Within r²SCAN, Rb3MgH5 (space group I4/mcm) is found to have a zz component of the Mg electric-field-gradient tensor in its principal axis system of -0.66 ×10²¹ V/m², an electric field gradient asymmetry η at the magnesium nucleus of 0.00, a Mg quadrupolar coupling constant C_Q (absolute value) of 3.16 MHz and a highest Mg NQR frequency of 0.947 MHz.

Rh2Te2BrCl (space group Cm) was studied in r2SCAN+rVV10 shifted to the HSE06 gap, where its refractive index at 589 nm in a direction 57° from the a axis equals 3.67, its refractive index for 589 nm light polarised parallel to the b-axis equals 4.12 and its refractive index n for 589 nm light polarised at 29° to the c axis equals 4.93.